Calculated properties

1. rhombohedral Cs4BaV6O18 in R3c, #161: HSE06 computed least direct gap 4.65 eV, computed band gap with spin-orbit coupling 4.64 eV